{"compound": "amorphous InGaZnO4", "system": "O atom (bonded to 2 In and 1 Ga; 2.85 Å from the defect) at interstitial H (charge -1; as H on metal; nearest metals In at 1.9 Å, In at 2.2 Å, Ga at 2.6 Å, Ga at 2.6 Å and Zn at 2.8 Å)", "method": "HSE06 on r2SCAN geometries", "remark": "such values missed their lab check; a learned potential made the glass; usually not the lowest form at this charge", "¹⁷O quadrupolar coupling constant C_Q [MHz]": 5.18}